| Formula | Symmetry | System | Method | Remark | Result |
|---|---|---|---|---|---|
| β-silicon nitride | P6₃/m | pair made of a Si-on-N antisite defect and a Ti-for-Si substitution, minimum-energy configuration at every charge state | DD-r2SCAN | the spin is unsure; the supercell may bias an open shell's anisotropy; not checked against measurements | formation energy shift per percent of tensile biaxial (001) strain, q = +2, at EF = EV -185 meV/%; lowest slope of formation energy vs. tensile strain among defect orientations, uniaxial stress along [100], charge +2, Fermi level at the valence band maximum -113 meV/%; formation energy change per unit tensile strain under [100] uniaxial stress, highest value over orientations, q = +2, EF at the valence band maximum 63 meV/% |
| zirconium orthosilicate | I4₁/amd | pair made of an Al-for-Si substitution and a vacancy on the O sublattice, minimum-energy configuration at every charge state | DD-r2SCAN | the supercell may bias an open shell's anisotropy; not checked against measurements | strain derivative of the formation energy in charge state 0 under tensile biaxial strain in the (001) plane 6 meV/%; strain derivative of the defect formation energy for uniaxial stress along [100] (tensile strain positive), charge state 0, minimum over defect orientations -3 meV/%; dE_f/dε for uniaxial stress ∥ [100] (ε > 0 in tension, q = 0, max. over orientations) 8 meV/% |
| monoclinic HfO2 | P21/c | Al on Hf's site next to Ta on Hf's site, in its lowest form at each charge | HSE06 | the pair may not be bound; the supercell may bias an open shell's anisotropy; not checked against measurements | formation energy shift per percent of tensile biaxial (001) strain, q = -2, at EF = EV 112 meV/%; strain sensitivity of the charged-state formation energy at the VBM, q = -2, uniaxial tensile stress along [100], signed per unit tensile strain -69 meV/% |
| alpha-aluminium oxide | - | pair made of a Cl-for-O substitution and a Ge-for-Al substitution, minimum-energy configuration at every charge state | r²SCAN | the supercell may bias an open shell's anisotropy; not checked against measurements | formation energy shift per percent of tensile biaxial (001) strain, q = -1, at EF = EV -818 meV/%; lowest slope of formation energy vs. tensile strain among defect orientations, uniaxial stress along [100], charge -1, Fermi level at the valence band maximum -324 meV/%; formation energy change per unit tensile strain under [100] uniaxial stress, highest value over orientations, q = -1, EF at the valence band maximum -251 meV/% |
| alpha-quartz germanium oxide | - | pair made of a N-for-O substitution and an Y-for-Ge substitution, minimum-energy configuration at every charge state | r²SCAN | the supercell may bias an open shell's anisotropy; not checked against measurements | strain derivative of the formation energy in charge state 0 under tensile biaxial strain in the (001) plane -91 meV/%; strain derivative of the defect formation energy for uniaxial stress along [100] (tensile strain positive), charge state 0, minimum over defect orientations -67 meV/%; dE_f/dε for uniaxial stress ∥ [100] (ε > 0 in tension, q = 0, max. over orientations) 33 meV/% |
| HfSiO4 | I41/amd | N on O's site next to a vacancy of O, in its lowest form at each charge | r²SCAN | the supercell may bias an open shell's anisotropy; not checked against measurements | formation energy shift per percent of tensile biaxial (001) strain, q = +2, at EF = EV -109 meV/%; lowest slope of formation energy vs. tensile strain among defect orientations, uniaxial stress along [100], charge +2, Fermi level at the valence band maximum -164 meV/%; formation energy change per unit tensile strain under [100] uniaxial stress, highest value over orientations, q = +2, EF at the valence band maximum 61 meV/% |
| β-gallia | - | pair made of a C-for-O substitution and a Zn-for-Ga substitution, minimum-energy configuration at every charge state | r²SCAN | the supercell may bias an open shell's anisotropy; not checked against measurements | strain derivative of the formation energy in charge state 0 under tensile biaxial strain in the (001) plane -204 meV/%; dE_f/dε (uniaxial stress ∥ [100], tensile ε > 0, q = 0) -111 meV/% |
| cuprite (dicopper oxide) | - | pair made of a Zn-for-Cu substitution and an interstitial H atom, minimum-energy configuration at every charge state | r²SCAN | the supercell may bias an open shell's anisotropy; not checked against measurements | min. slope of formation energy vs. (001) biaxial tensile strain across orientational variants of the defect, q = -1, EF = VBM -25 meV/%; biaxial strain coefficient of the defect formation energy ((001) plane, tensile positive), highest value over all orientations, charge state -1, Fermi energy at the valence-band edge 38 meV/%; lowest slope of formation energy vs. tensile strain among defect orientations, uniaxial stress along [110], charge -1, Fermi level at the valence band maximum -21 meV/%; formation energy change per unit tensile strain under [110] uniaxial stress, highest value over orientations, q = -1, EF at the valence band maximum 30 meV/% |
| MgO | Fm-3m | Ga on Mg's site next to Li on Mg's site, in its lowest form at each charge | HSEsol | the supercell may bias an open shell's anisotropy; not checked against measurements | min. slope of formation energy vs. (001) biaxial tensile strain across orientational variants of the defect, q = +1, EF = VBM 8 meV/%; biaxial strain coefficient of the defect formation energy ((001) plane, tensile positive), highest value over all orientations, charge state +1, Fermi energy at the valence-band edge 26 meV/%; lowest slope of formation energy vs. tensile strain among defect orientations, uniaxial stress along [110], charge +1, Fermi level at the valence band maximum -4 meV/%; formation energy change per unit tensile strain under [110] uniaxial stress, highest value over orientations, q = +1, EF at the valence band maximum 13 meV/% |
| bixbyite In2O3 | Ia-3 | N on O's site next to W on In's site, in its lowest form at each charge | HSE06 | the pair may not be bound; not checked against measurements | min. slope of formation energy vs. (001) biaxial tensile strain across orientational variants of the defect, q = +4, EF = VBM -136 meV/%; biaxial strain coefficient of the defect formation energy ((001) plane, tensile positive), highest value over all orientations, charge state +4, Fermi energy at the valence-band edge -63 meV/%; lowest slope of formation energy vs. tensile strain among defect orientations, uniaxial stress along [110], charge +4, Fermi level at the valence band maximum -62 meV/%; formation energy change per unit tensile strain under [110] uniaxial stress, highest value over orientations, q = +4, EF at the valence band maximum 9 meV/% |
| rhombohedral perovskite lanthanum aluminum oxide | - | pair made of a Sr-for-La substitution and an interstitial H atom, minimum-energy configuration at every charge state | HSEsol | rough, as the host's stress is far from linear; the supercell may bias an open shell's anisotropy; depends on the cell's size; not checked against measurements | formation energy shift per percent of tensile biaxial (001) strain, q = +1, at EF = EV -79 meV/%; lowest slope of formation energy vs. tensile strain among defect orientations, uniaxial stress along [100], charge +1, Fermi level at the valence band maximum -74 meV/%; formation energy change per unit tensile strain under [100] uniaxial stress, highest value over orientations, q = +1, EF at the valence band maximum 75 meV/% |
| cubic Y2O3 | Ia-3 | Sc on Y's site, in its lowest form at each charge | HSEsol | the supercell may bias an open shell's anisotropy; not checked against measurements | min. slope of formation energy vs. (001) biaxial tensile strain across orientational variants of the defect, q = -1, EF = VBM 42 meV/%; biaxial strain coefficient of the defect formation energy ((001) plane, tensile positive), highest value over all orientations, charge state -1, Fermi energy at the valence-band edge 45 meV/%; lowest slope of formation energy vs. tensile strain among defect orientations, uniaxial stress along [110], charge -1, Fermi level at the valence band maximum -2 meV/%; formation energy change per unit tensile strain under [110] uniaxial stress, highest value over orientations, q = -1, EF at the valence band maximum 35 meV/% |